Relaxed structures from a DFT study of the aqueous oxidation of the Ge-Ge bond of Ge(GeH3)(OH)F-GeH3 (a cluster model of germanium) by HO2⁻; 3 further explicit waters, multistep oxidation

They can include metastable forms and fragments. Learned potentials proposed many of the starting structures.

The reactants' complex (1 F, 3 Ge, 14 H and 6 O atoms, charge -1, singlet), relaxed in B3LYP-D4 in a continuum of water:
24
pbc="F F F"
O 0.578 0.782 0.735
Ge -0.099 -0.821 0.972
F 0.899 -1.496 2.366
Ge 0.407 -2.375 -0.859
Ge -2.366 -0.761 1.906
O -1.025 2.234 -0.676
O -1.626 1.196 -1.484
O 0.45 0.691 -3.149
O 0.666 2.297 2.91
O 2.325 0.901 -1.201
H -0.398 1.694 -0.073
H -0.468 -2.053 -2.086
H 1.892 -2.269 -1.26
H 0.112 -3.821 -0.41
H -2.434 0.268 3.053
H -2.752 -2.15 2.455
H -3.376 -0.363 0.813
H -0.912 1.002 -2.152
H 0.384 -0.249 -3.377
H 1.187 0.737 -2.482
H 1.363 1.924 3.469
H 0.646 1.704 2.099
H 2.861 0.096 -1.158
H 1.688 0.835 -0.413

The products' complex (1 F, 3 Ge, 14 H and 6 O atoms, charge -1, singlet), relaxed in B3LYP-D4 in a continuum of water:
24
pbc="F F F"
O -1.081 1.645 1.788
Ge -1.12 0.375 0.477
F -3.054 0.198 0.868
Ge -1.722 0.882 -1.826
Ge 1.97 -0.109 1.509
O -0.984 -1.347 1.114
O 0.769 0.462 0.278
O 1.442 2.932 -0.619
O 0.059 -3.194 -0.597
O 1.383 -1.095 -1.946
H -1.987 1.772 2.108
H -2.304 -0.391 -2.472
H -2.812 1.972 -1.823
H -0.524 1.37 -2.657
H 2.264 -1.597 1.246
H 1.395 0.101 2.92
H 3.229 0.749 1.284
H 0.683 -3.732 -0.088
H -1.872 -1.639 1.375
H 1.207 3.524 0.11
H 1.192 2.029 -0.292
H -0.313 -2.547 0.056
H 1.198 -0.445 -1.229
H 0.983 -1.916 -1.586

An intermediate (1 F, 3 Ge, 14 H and 6 O atoms, charge -1, singlet), relaxed in B3LYP-D4 in a continuum of water:
24
pbc="F F F"
O 0.093 -1.558 0.148
Ge -0.552 -0.274 -1.037
F -1.723 -1.715 -1.723
Ge 0.627 -0.164 -3.178
Ge -2.534 0.934 -0.262
O 0.6 1.093 -0.149
O 2.01 0.968 -0.478
O 2.549 -1.165 1.148
O -0.71 -0.919 2.765
O 0.412 1.638 2.46
H -0.253 -2.423 -0.125
H -0.337 -0.542 -4.324
H 1.804 -1.161 -3.207
H 1.174 1.25 -3.461
H -2.201 2.176 0.589
H -3.412 -0.016 0.578
H -3.361 1.394 -1.482
H 2.317 0.257 0.141
H 2.445 -0.943 2.085
H 1.644 -1.441 0.848
H -0.478 -1.223 1.861
H -0.364 0.001 2.78
H -0.229 2.359 2.546
H 0.479 1.473 1.477
